Computed values

the ninth transition state in the aqueous oxidation of the Ge-Si bond of Ge(OH)3-SiH3 (a cluster model of SiGe) by peracetic acid with HF, 3 further explicit waters, etchant at 1 mol/L, its parts already together, multistep oxidation; at this point: Ge-O forms, O-O breaks and 3 H transfers / B3LYP-D4/C-PCM / Ge-Si distance (bond to the leaving group): 3.177 Å / magnitude of the imaginary frequency: 409 cm-1 / Ge-O distance (forming bond): 2.375 Å / angle between the forming bond and the bond to the leaving group: 32 degrees
Na/In co-doped zinc-blende ZnO (25% Na and 25% In, as fractions of cation sites), cell and ions relaxed to zero stress, single Zn₂₄Na₁₂In₁₂O₄₈ SQS cell / r²SCAN+rVV10 / mean Bader charge of Zn: 1.26 e / mean Bader charge of In: 1.80 e / mean Bader charge of Na: 0.85 e / mean Bader charge of O: -1.29 e
amorphous In-Ga-Zn oxide (In:Ga:Zn = 2:3:1), Ga atom (bonded to 4 O; to 5 O without the defect; 3.93 Å from the defect) at interstitial H (charge -1; as a hydroxyl; nearest metals In at 2.6 Å, In at 2.7 Å, In at 2.7 Å, In at 2.8 Å and In at 2.9 Å) / DFT (r2SCAN) (remark: such values missed their lab check; a learned potential made the glass; it may ionize in a larger cell; metals trap two of the electrons, and in HSE06 such forms are almost never as stable as charge +1; includes a lasting rearrangement of the glass) / quadrupole coupling C_Q of ⁷¹Ga: 25.5 MHz / field-gradient asymmetry η: 0.35
copper (space group Fm-3m, No. 225), solute element Pb at the (111)-oriented free surface, substitutional Pb on an edge Cu site of the {100}-microfaceted (A) step of unreconstructed (557), terrace width 12.4 Å, Pb spacing 7.6 Å along the step / DFT (PBEsol) / height above the unrelaxed step edge: 0.43 Å / offset from the unrelaxed step edge towards the lower terrace: 0.22 Å / shortest Pb-Cu distance: 2.65 Å
amorphous In-Ga-Zn-O (In:Ga:Zn = 1:3:6), Zn atom (bonded to 4 O; 3.41 Å from the defect) at an O vacancy with one H 2.4 Å away (charge -1; as H on metal; the missing O was bonded to 2 In, 1 Ga and 1 Zn; the metals nearest to the vacant site are In at 1.7 Å, Ga at 1.9 Å, Zn at 2.3 Å, In at 2.6 Å and Zn at 3.4 Å) / LAK on r²SCAN geometries (remark: such values missed their lab check; a learned potential made the glass; it may ionize in a larger cell; metals trap two of the electrons, and in HSE06 such forms are almost never as stable as charge +1) / quadrupole coupling C_Q of ⁶⁷Zn: 11.7 MHz
monoclinic hafnium oxide, Hf-site Zr neighboring O-site N (Zr(Hf)–N(O)), charge 0, spin 1/2, on the O site with 3 Hf at a mean 2.08 Å, about C1 symmetry, nucleus: Hf with 6 O at 2.04 to 2.23 Å and 1 N at 2.10 Å, 2.1 Å from the atom with the most spin / r²SCAN on HSE06 geometries (remark: this charge is never the stable one) / net spin on the atom (in its Voronoi cell): -0.004 electrons
GaN (space group F-43m), in tension along [100], other stresses relaxed / HSE06 on r²SCAN geometries (remark: the same calculation in r2SCAN missed its lab check; in r2SCAN an instability sets in before the peak) / ideal tensile strength (estimated at r2SCAN's peak strain): 82.5 GPa
rutile TiO₂:Zn (1 Zn_Ti + 1 Zn_i per 16 f.u.), space group Cm, lowest-energy configuration sampled, fully relaxed at zero pressure, a ≤ b in the parent rutile frame / DFT (LDA) (remark: the same calculation in r2SCAN+rVV10 missed its lab check; the rutile cell can't hold a distortion that may lower it; undoped rutile TiO2 comes out much too soft) / soft-mode frequency along a: 167 cm-1 / soft-mode frequency along b: 132 cm-1 / soft-mode frequency along c: 178 cm-1 / soft-mode share of the ionic permittivity along a: 0.30 / soft-mode share of the ionic permittivity along b: 0.20 / soft-mode share of the ionic permittivity along c: 0.39